{"compound": "Be-doped BP (10^18.2 cm⁻³) grown at 1100 °C with an anion share of 0.45", "method": "HSE (25% exact exchange, 33% in cubic BN) defect energies in mass action", "log₁₀ of the hole density in cm⁻³": 17.94, "log10 of the compensating charge concentration in cm⁻³": 12.38, "thermodynamic supersaturation [eV]": -0.334}
{"compound": "Zn-doped GaSb (10^19.33 cm⁻³) grown at 700 °C with an anion share of 1", "method": "VASP (PBEsol with hybrid band edges)", "log₁₀ of the hole density in cm⁻³": 19.33, "log10 of the compensating charge concentration in cm⁻³": 16.58, "thermodynamic supersaturation [eV]": -0.615}